First-principles data

r2SCAN+rVV10 run on La2Sn2O7 (C2/m) (remark: with most of the surface rearranged) finished: elongation of the equilibrium morphology = 1.04, flatness of the Wulff construction = 1.1, Wulff-averaged surface energy = 1.046 J m-2, energy of formation of a 5 nm nanocrystal = -2.481 eV/atom
derived from HSE06, and from the study of doping limits (r2SCAN+rVV10, against HSE06's band edges) run on Cu₂BeGeTe₄ (I4̄, no. 82) finished: energy span from the hole-doping limit to the electron-doping limit = 0.63 eV
r2SCAN+rVV10 run on Tb(SeO₃)I (Pnma, no. 62) finished: shear modulus of elasticity = 18 GPa, tensile modulus = 48 GPa
r2SCAN+rVV10 run on Li2Ba4Cd3As6 (Cmcm) finished: net magnetic moment μ = 0.00 μB/atom